First-principles data

With MACE-MPA-0 (machine-learned potential), we obtain for orthorhombic strontium zinc oxide in Pna2_1, No. 33 a lowest ω_opt(Γ) (< 0 if imaginary) of 57.70 cm⁻¹.
With PET-OMat-S (machine-learned potential), we obtain for MgZr3Co2 in P4/mmm a lowest ω_opt(Γ) (< 0 if imaginary) of 54.66 cm⁻¹.
With EAM (force field), we obtain for CoPdNi2 in I-4m2 a lowest ω_opt(Γ) (< 0 if imaginary) of 161.0 cm⁻¹.
Calculations on monoclinic Sr2Pd2In3 in C2/m, No. 12 with PET-MAD-S 1.6 (machine-learned potential) yield a lowest ω_opt(Γ) (< 0 if imaginary) of 72.10 cm⁻¹.